DFT results

With HSE06 hybrid DFT, we obtain for CsLaSTe (R3m) a calculated smallest valence-to-conduction band gap at the same k-point of 2.834 eV. With r²SCAN+SOC, we obtain for Rb2GaF5 (P4/mmm) a calculated smallest valence-to-conduction band gap at the same k-point of 6.689 eV.